Calculated properties

Crystal	Symmetry	Functional	Remark	Result
ordered Ti2Se0.5S0.5	No. 187	HSE06	doubtful: the average over energy may be far from the value at the Fermi level itself, and can even change the other way	DOS near EF (about ±0.2 eV) 0.429 states/eV per atom
Ag2TeBr6	No. 148	HSE06+D3(BJ)	-	calculated energy gap 2.9 eV
InFe2Mn	No. 225	r2SCAN	not the ground state	magnetization M 2.1 μB per atom
In4Cd3ZnMg4	No. 215	vdW-DF-cx	doubtful: it includes the strain energy of another functional's geometry	mixing energy relative to MgZnIn and MgCdIn in the F-43m structure -0.260 meV/atom